{"compound": "Li2CoO2", "space_group": "Ibca", "system": "ion: Li, by: vacancy, directions: 1", "method": "a search for hops corrected in HSE06 (with a learned potential, which alone relaxed some or all structures)", "E_m(V_Li) along the lowest-barrier path (HSE06) [eV]": 0.41}